{"compound": "excess W atom in non-crystalline WN", "system": "relaxed from the largest voids, mean over sites", "method": "PBEsol on r2SCAN geometries", "remark": "not checked against measurements; a learned potential made the glass", "solution energy relative to bulk W [eV]": 0.21}
{"compound": "CuAl2", "space_group": "I4/mcm", "system": "Li on Al's site, rich limits set by the pure elements or spontaneous vacancies, ignoring other compounds", "method": "PBEsol on r2SCAN geometries", "remark": "not checked against measurements", "solution energy of Li under Cu-rich conditions, relative to bulk Li [eV]": -0.12, "solution energy of Li under Al-rich conditions, relative to bulk Li [eV]": 0.14}
{"compound": "SiO2 with an amorphous structure", "system": "one Cl2 molecule, at one cell's lowest site, centred 3.43 Å from the nearest atom of the undisturbed glass, closest contact Cl to O 2.90 Å", "method": "PBE0-D3(BJ) on r2SCAN+rVV10 geometries", "remark": "not checked against measurements; a learned potential made the glass", "insertion energy (from the gas phase, negative when bound) [eV]": -0.60}
{"compound": "cubic V (vanadium)", "space_group": "Im-3m, #229", "system": "H(i) defect, most stable site, H next to 4 V, H taken from H2 gas", "method": "RPBE on rescaled r2SCAN geometries", "remark": "run without spin, though r2SCAN would give the crystal moments", "heat of solution without zero-point correction [eV]": -0.24, "solution energy E_sol with r²SCAN ZPE [eV]": -0.12}
{"compound": "cubic Rh (metallic rhodium)", "space_group": "Fm-3m, #225", "system": "bound vacancy–sulfur pair, S next to 8 Rh, including the vacancy's formation, S taken from S2 gas", "method": "PBEsol on rescaled r2SCAN geometries", "remark": "not checked against measurements", "heat of solution without zero-point correction [eV]": 0.21, "solution energy E_sol with r²SCAN ZPE [eV]": 0.22}
{"compound": "an extra Sn atom in amorphous Si3N4", "system": "charge +2, Fermi level at mid-gap, mean over cells' lowest sites", "method": "DD-PBE0 on r2SCAN geometries", "remark": "not checked against measurements; a learned potential made the glass; the guest binds to a flaw of the glass in some cells", "formation energy with μ_Sn set to the energy of an isolated Sn atom [eV]": -0.83}
{"compound": "amorphous SiCN:H with a hydrogen content of 21 at.% (simulation cell Si46N32C26H28)", "system": "one N2 molecule, at one cell's lowest site, centred 1.79 Å from the nearest atom of the undisturbed glass, closest contact N to H 2.41 Å", "method": "rev-vdW-DF2 on r2SCAN+rVV10 geometries", "remark": "not checked against measurements; the glass is a bond-switching model; bonds of the glass change; for the intact gas, which may also react with the glass; counted from a lower form of the glass", "insertion energy (from the gas phase, negative when bound) [eV]": -0.20}
{"compound": "cubic RuAl (ruthenium aluminide)", "space_group": "Pm-3m, #221", "system": "one P atom captured by the Ru monovacancy, P next to 7 Ru and 4 Al, one Al atom moved from its own site to a site of Ru, including the vacancy's formation, P taken from PH3 with release of H2, removed Ru referred to the pure element", "method": "RPBE on rescaled r2SCAN geometries", "remark": "not checked against measurements", "heat of solution without zero-point correction [eV]": 0.12, "solution energy E_sol with r²SCAN ZPE [eV]": -0.06}
{"compound": "excess Ru atom in non-crystalline Ni60Nb40", "system": "relaxed from the largest voids, mean over sites", "method": "DFT-r2SCAN", "remark": "not checked against measurements; a learned potential made the glass", "solution energy relative to bulk Ru [eV]": 0.04, "dissolution energy at the saddle point of the lowest-barrier hop, relative to bulk Ru [eV]": 1.45}
{"compound": "orthorhombic TiSi2 (titanium disilicide)", "space_group": "Fddd, #70", "system": "Zn(Ti) defect", "method": "DFT-r2SCAN", "remark": "not checked against measurements", "dissolution energy of Zn with elemental bulk Zn and Ti as reference states [eV]": 3.73}
{"compound": "cubic TaC (tantalum monocarbide)", "space_group": "Fm-3m, #225", "system": "Ti(i) defect", "method": "RPBE on r2SCAN geometries", "remark": "not checked against measurements", "solution energy of Ti relative to bulk Ti [eV]": 8.81}
{"compound": "trigonal W2C (tungsten semicarbide)", "space_group": "P-31m, #162", "system": "Ti(W) defect", "method": "optB86b-vdW on r2SCAN geometries", "remark": "not checked against measurements", "dissolution energy of Ti with elemental bulk Ti and W as reference states [eV]": -1.87}
{"compound": "cubic Al3Sc (scandium trialuminide)", "space_group": "Pm-3m, #221", "system": "Ag(Sc) defect, rich limits set by the pure elements or spontaneous vacancies, ignoring other compounds", "method": "optB86b-vdW on r2SCAN geometries", "remark": "not checked against measurements", "solution energy of Ag under Al-rich conditions, relative to bulk Ag [eV]": 0.91, "solution energy of Ag under Sc-rich conditions, relative to bulk Ag [eV]": 2.82}
{"compound": "orthorhombic IrSi (iridium monosilicide)", "space_group": "Pnma, #62", "system": "one N atom captured by the Si monovacancy, N next to 4 Ir, host Ir displaced off the lattice sites, including the vacancy's formation, N taken from N2 gas, removed Si referred to the pure element", "method": "r2SCAN+rVV10 on rescaled r2SCAN geometries", "remark": "not checked against measurements", "heat of solution without zero-point correction [eV]": 4.20, "solution energy E_sol with r²SCAN ZPE [eV]": 4.23}
{"compound": "excess Zn atom in non-crystalline SiO2", "system": "charge +2, Fermi level at mid-gap, mean over cells' lowest sites", "method": "r2SCAN+rVV10 on r2SCAN geometries", "remark": "not checked against measurements; a learned potential made the glass", "solution energy relative to bulk Zn [eV]": 2.73, "formation energy with μ_Zn set to the energy of an isolated Zn atom [eV]": 1.04}
{"compound": "cubic Cu (copper)", "space_group": "Fm-3m, #225", "system": "bound vacancy–iodine pair, I next to 12 Cu, including the vacancy's formation, I taken from I2 gas", "method": "PBEsol on rescaled r2SCAN geometries", "remark": "not checked against measurements", "heat of solution without zero-point correction [eV]": 2.49, "solution energy E_sol with r²SCAN ZPE [eV]": 2.51}
{"compound": "hexagonal WC (tungsten carbide)", "space_group": "P-6m2, #187", "system": "Si(W) defect", "method": "DFT-r2SCAN", "remark": "not checked against measurements", "dissolution energy of Si with elemental bulk Si and W as reference states [eV]": 4.47}
{"compound": "B/P co-doped amorphous silica (3 B and 2 P per 14 Si, Si28B6P4O75 supercell)", "system": "one CH4 molecule, at one cell's lowest site, centred 2.93 Å from the nearest atom of the undisturbed glass, closest contact H to O 2.55 Å", "method": "r2SCAN+rVV10", "remark": "not checked against measurements; the glass is a bond-switching model", "insertion energy (from the gas phase, negative when bound) [eV]": -0.29, "ZPE correction to E_sol [eV]": 0.05}
{"compound": "TiAl3", "space_group": "I4/mmm", "system": "Fe on Al's site, the lowest of the inequivalent sites, rich limits set by the pure elements or spontaneous vacancies, ignoring other compounds", "method": "DFT-r2SCAN", "remark": "not checked against measurements", "solution energy of Fe under Ti-rich conditions, relative to bulk Fe [eV]": 0.50, "solution energy of Fe under Al-rich conditions, relative to bulk Fe [eV]": 1.08}
{"compound": "phosphosilicate glass (PSG) with P:Si = 1:8 (Si32P4O74 model)", "system": "one NH3 molecule, at one cell's lowest site, centred 2.05 Å from the nearest atom of the undisturbed glass, closest contact N to Si 1.99 Å", "method": "r2SCAN+rVV10", "remark": "not checked against measurements; the glass is a bond-switching model", "insertion energy (from the gas phase, negative when bound) [eV]": -0.75, "ZPE correction to E_sol [eV]": 0.17}
{"compound": "tetragonal C1 N1 Ti2", "space_group": "I4_1/amd, #141", "system": "W(i) defect, an ordered alloy", "method": "RPBE on r2SCAN geometries", "remark": "not checked against measurements; it pushes an atom of Ti off its site", "solution energy of W relative to bulk W [eV]": 9.95}
{"compound": "cubic Al1 Os1", "space_group": "Pm-3m, #221", "system": "one H atom captured by the Al monovacancy, H next to 1 Os and 3 Al, one Os atom moved from its own site to a site of Al, including the vacancy's formation, H taken from H2 gas, removed Al referred to the pure element", "method": "r2SCAN+rVV10 on rescaled r2SCAN geometries", "remark": "not checked against measurements", "heat of solution without zero-point correction [eV]": 2.96, "solution energy E_sol with r²SCAN ZPE [eV]": 3.03}
{"compound": "tetragonal MoSi2 (molybdenum disilicide)", "space_group": "I4/mmm, #139", "system": "Ti(Si) defect, rich limits set by the pure elements or spontaneous vacancies, ignoring other compounds", "method": "PBEsol on r2SCAN geometries", "remark": "not checked against measurements; may not be converged with the cell's size", "solution energy of Ti under Mo-rich conditions, relative to bulk Ti [eV]": 0.22, "solution energy of Ti under Si-rich conditions, relative to bulk Ti [eV]": 1.12}
{"compound": "amorphous SiCN:H with a hydrogen content of 39 at.% (simulation cell Si36N22C28H54)", "system": "one triplet O2 molecule, at one cell's lowest site, centred 2.31 Å from the nearest atom of the undisturbed glass, closest contact O to H 2.39 Å", "method": "r2SCAN on r2SCAN+rVV10 geometries", "remark": "not checked against measurements; the glass is a bond-switching model; the search can miss sites where the gas takes an electron or reacts", "insertion energy (from the gas phase, negative when bound) [eV]": 0.02}
{"compound": "excess Ir atom in non-crystalline Ta2N", "system": "relaxed from the largest voids, mean over sites", "method": "RPBE on r2SCAN geometries", "remark": "not checked against measurements; a learned potential made the glass", "solution energy relative to bulk Ir [eV]": -0.59}
{"compound": "Ca interstitial in a-SiBCN with 8% H", "system": "charge 0, mean over cells' lowest sites", "method": "DFT-r2SCAN", "remark": "not checked against measurements; the glass is a bond-switching model; the guest binds to a flaw of the glass in some cells; the glass settled further in some cells", "solution energy relative to bulk Ca [eV]": -3.51, "formation energy with μ_Ca set to the energy of an isolated Ca atom [eV]": -5.61}
{"compound": "orthorhombic NiSi (nickel monosilicide)", "space_group": "Pnma, #62", "system": "Au(Si) defect", "method": "DFT-r2SCAN", "remark": "not checked against measurements", "dissolution energy of Au with elemental bulk Au and Si as reference states [eV]": 1.60}
{"compound": "excess Li atom in non-crystalline ZnSnO3", "system": "charge +1, Fermi level at mid-gap, mean over cells' lowest sites", "method": "HSE06 on r2SCAN geometries", "remark": "not checked against measurements; a learned potential made the glass", "formation energy with μ_Li set to the energy of an isolated Li atom [eV]": -5.24}
{"compound": "carbon-doped oxide (SiCOH) with two CH3 for every three Si (amorphous Si27C18O45H54 model)", "system": "one CH4 molecule, at one cell's lowest site, centred 2.58 Å from the nearest atom of the undisturbed glass, closest contact H to H 2.34 Å", "method": "PBE0-D3(BJ) on r2SCAN+rVV10 geometries", "remark": "not checked against measurements; the glass is a bond-switching model", "insertion energy (from the gas phase, negative when bound) [eV]": -0.21}
{"compound": "tetragonal IrO2 (iridium dioxide)", "space_group": "P4_2/mnm, #136", "system": "W(Ir) defect, rich limits set by the pure elements or spontaneous vacancies, ignoring other compounds", "method": "optB86b-vdW on r2SCAN geometries", "remark": "not checked against measurements", "solution energy of W under Ir-rich conditions, relative to bulk W [eV]": -3.33, "solution energy of W under O-rich conditions, relative to bulk W [eV]": -6.17}
{"compound": "cubic CoSi2 (cobalt disilicide)", "space_group": "Fm-3m, #225", "system": "W(Co) defect", "method": "RPBE on r2SCAN geometries", "remark": "not checked against measurements", "dissolution energy of W with elemental bulk W and Co as reference states [eV]": 3.11}
{"compound": "interstitial Mo atom in Si-rich hydrogenated amorphous silicon nitride (a-SiN:H) containing 13 at.% H", "system": "charge +3, Fermi level at mid-gap, mean over cells' lowest sites", "method": "PBEsol on r2SCAN geometries", "remark": "not checked against measurements; the glass is a bond-switching model; charge or spin leaves the guest in some cells; an electronic state is unsure", "solution energy relative to bulk Mo [eV]": 4.94, "formation energy with μ_Mo set to the energy of an isolated Mo atom [eV]": -2.18}